DFT results

At the r²SCAN level, PdHfTi2S6 (space group Cm) shows a formation energy of -1.4 eV/atom.
At the PBEsol level, Li2B3C3 (space group P63/mcm) shows a formation energy of -0.2 eV/atom.
According to HSE06, Hg3Si4O8 (space group R-3m) has a formation energy of -2.3 eV/atom.
According to r²SCAN, CsNb8O14 (space group C2/m) has a formation energy of -2.6 eV/atom.
According to r2SCAN+rVV10, LiSrAs (space group Pnma) has a formation energy of -1.2 eV/atom.
At the r2SCANh level, Be11CrSe12 (space group Fdd2) shows a formation energy of -0.5 eV/atom.
According to r²SCAN, Nb3Re2N6 (space group P-6m2) has a formation energy of -0.5 eV/atom.
According to PBE0, Sr16AuHf7O32 (space group P2/m) has a formation energy of -3.0 eV/atom.
At the r²SCAN level, Zr6Hg6C5 (space group P-3m1) shows a formation energy of -0.6 eV/atom.
At the r2SCAN+rVV10 level, NaLiSc2Te4 (space group Cccm) shows a formation energy of -1.4 eV/atom.
At the r²SCAN level, LuCuO2 (space group R-3m) shows a formation energy of -2.6 eV/atom.
At the HSEsol level, In3TaO7 (space group P-1) shows a formation energy of -2.1 eV/atom.
At the PBEsol level, RbCa8Ga9Ta2WSi6O42 (space group C2) shows a formation energy of -2.6 eV/atom.
According to r²SCAN, BaLuCuSe3 (space group Pnma) has a formation energy of -1.8 eV/atom.
At the r²SCAN level, Al3BC (space group Pnma) shows a formation energy of -0.2 eV/atom.
According to r2SCAN+rVV10, SrTaN2 (space group P21/m) has a formation energy of -1.3 eV/atom.
According to r²SCAN, Lu4Ni3Si3I (space group P-6m2) has a formation energy of -0.9 eV/atom.
At the HSEsol level, PbAu8In7Se16 (space group P-4) shows a formation energy of -0.4 eV/atom.
According to r²SCAN, Zr2MnFeSi2 (space group Pmc21) has a formation energy of -0.7 eV/atom.
According to r²SCAN, SrMgO2 (space group Pnma) has a formation energy of -2.9 eV/atom.
According to r2SCAN+rVV10, KHgSnNb3S6 (space group P63) has a formation energy of -1.1 eV/atom.
At the r²SCAN level, Sc6TeO12 (space group R-3) shows a formation energy of -3.3 eV/atom.
According to r²SCAN, Na2La2Ti3O10 (space group I4/mmm) has a formation energy of -3.3 eV/atom.
At the r2SCAN+rVV10 level, CoSc2SbI2 (space group R3m) (ISPIN = 1) shows a formation energy of -1.0 eV/atom.
At the r²SCAN level, LiGeTaWO8 (space group P-421m) shows a formation energy of -2.4 eV/atom.
According to r²SCAN, ScTc4Ge2 (space group P42/mnm) has a formation energy of -0.4 eV/atom.
At the LDA level, ScCu4Al (space group F-43m) shows a formation energy of -0.3 eV/atom.
At the r2SCAN+rVV10 level, Sr2Sb2O7 (space group Fd-3m) shows a formation energy of -2.3 eV/atom.
At the HSE06 level, kappa-Al2O3 shows a formation energy of -3.1 eV/atom. As measured, it has a formation enthalpy of -397 kcal/mol (κ, 298 K).
According to LDA, WReAl2Ge2 (space group P4mm) has a formation energy of -0.2 eV/atom.
At the r2SCAN+D4 level, Bi3Sb2Br2F13 (space group Cc) shows a formation energy of -2.3 eV/atom.
At the r²SCAN level, Cs4NiPtAs4 (space group Pnnm) shows a formation energy of -0.6 eV/atom.